Calculated properties

Formula; Space group; Case; Theory; Result; lab value
Ba2PbUO6; Fm-3m; -; r2SCAN+rVV10; "density 7.63 g/cm³; energy above competing phases 107 meV/atom; cohesive energy 5.94 eV/atom"; -
Mn5FeCo6; Cmmm; -; r2SCAN; "density 8.26 g/cm³; energy above competing phases 60 meV/atom; cohesive energy 4.24 eV/atom; states at Fermi level 0.71 per eV per atom"; -
HfCuGe; I4/mmm; -; r2SCAN; "density 11.00 g/cm³; energy above competing phases -55 meV/atom; cohesive energy 5.29 eV/atom; states at Fermi level 0.24 per eV per atom"; -
Y6Ir5; Immm; -; r2SCAN; "density 10.48 g/cm³; energy above competing phases 11 meV/atom; cohesive energy 6.34 eV/atom; states at Fermi level 0.42 per eV per atom"; -
SrAl2SiO3N2; P212121; -; r2SCAN; "density 3.63 g/cm³; energy above competing phases 3 meV/atom; cohesive energy 6.08 eV/atom"; density = 3.701 g/cm³ (orthorhombic, calculated from lattice parameters)
Ru4ZnP2; P4/mmm; -; r2SCAN; "density 9.57 g/cm³; energy above competing phases 214 meV/atom; cohesive energy 5.02 eV/atom; states at Fermi level 0.84 per eV per atom"; -
La3PS2; Immm; no spin; r2SCAN; "density 5.39 g/cm³; cohesive energy 5.79 eV/atom; states at Fermi level 0.419 per eV per atom"; -
AgZn3InS5; P1; -; r2SCAN; "density 4.48 g/cm³; energy above competing phases 15 meV/atom; cohesive energy 3.24 eV/atom"; -
BaCu2Sb2; I4/mmm; -; r2SCAN; "density 7.10 g/cm³; energy above competing phases 9 meV/atom; cohesive energy 3.52 eV/atom; states at Fermi level 0.23 per eV per atom"; -
Zr4SiAs; P4/mcc; -; r2SCAN; "density 6.61 g/cm³; energy above competing phases 15 meV/atom; cohesive energy 5.97 eV/atom; states at Fermi level 0.33 per eV per atom"; -
Ti36N; P-3m1; no spin; r2SCAN; "density 4.60 g/cm³; cohesive energy 4.79 eV/atom; states at Fermi level 0.751 per eV per atom"; -
ZrTaCo4; F-43m; -; r2SCAN; "density 10.52 g/cm³; energy above competing phases 96 meV/atom; cohesive energy 5.54 eV/atom; states at Fermi level 0.82 per eV per atom"; -
Hf3MnN; Cmcm; -; r2SCAN; "density 12.21 g/cm³; energy above competing phases 37 meV/atom; cohesive energy 6.27 eV/atom; states at Fermi level 0.66 per eV per atom"; -
TbMgAg; P-62m; -; r2SCAN; "density 6.87 g/cm³; energy above competing phases -24 meV/atom; states at Fermi level 0.75 per eV per atom"; -
yttrium metaborate (YB3O6); Ibam; -; r2SCAN; "density 3.69 g/cm³; energy above competing phases 0 meV/atom; cohesive energy 6.94 eV/atom"; -
Mn6N5; C2/m; -; r2SCAN; "density 6.16 g/cm³; energy above competing phases 8 meV/atom; cohesive energy 4.52 eV/atom; states at Fermi level 0.23 per eV per atom"; -